First-principles data

[rev-vdW-DF2] BHCl* dissociation to BH* + Cl* at the (0001) surface of ruthenium: d_TS(B-Cl), breaking bond = 2.40 Å, TS imaginary mode frequency with a frozen slab (absolute value) = 147 cm-1, net Bader charge of the adsorbate at the transition state = -0.39 e, ZPE(TS) − ZPE(reactant state) = -0.02 eV